Computed values

PdPtAl₄ in P4/mmm, #123 was studied in WC (remark: doubtful: it includes the strain energy of another functional's geometry), where its energy of mixing from PdAl2 and PtAl2 in the Fm-3m structure equals 2.123 meV/atom.